First-principles data

optB88-vdW//rev-vdW-DF2 run on MoOI3* dissociation to MoOI2* + I* on O/Mo(110) with 8.0 O atoms/nm², 1.12 nm² cell (remark: the same calculation in rev-vdW-DF2 missed its lab check on clean surfaces' barriers; the layer rearranges into a higher form than its reference, and a lower one may exist; the barrier may be too high, as the path starts above the reactants' lowest state; the saddle has no imaginary mode on a rigid slab) finished: Ea from the adsorbed reactant = 0.61 eV, activation barrier for the back reaction starting from separately adsorbed products = 0.74 eV
rev-vdW-DF2 run on the reaction SiH3OH* → SiH3* + OH* on Si-terminated tetragonal WSi2(112) (remark: this method missed its lab check) finished: Ea from the adsorbed reactant = 0.38 eV, transition-state energy referenced to the vapour-phase reactant = -0.22 eV